We ran r2SCAN+rVV10 on the vacancy left by removing a top Al atom (originally bonded to 6 F) and 3 F on α-AlF3(01-12) at its sixfold site (1.92 nm² cell) (remark: not checked against measurements) and found that its change in energy once the other metal atoms can change sites is -0.47 eV.
We ran rev-vdW-DF2//r2SCAN+rVV10 on the vacancy left by removing a top Cr atom (originally bonded to 5 F) and 3 F on five-coordinate site of CrF3(01-12) (1.27 nm² cell) (remark: not checked against measurements; includes a rearrangement of the surface; its electronic state is in doubt) and found that its change in energy once the other metal atoms can change sites is -1.21 eV.